SnAu4Cu2Pd3 [R-3m, rhombohedral], (11-20) facet by r2SCAN+rVV10 → work function Φ 5.0 eV
AlCu4La [Cmmm, orthorhombic], (131) facet by r2SCAN → work function Φ 3.5 eV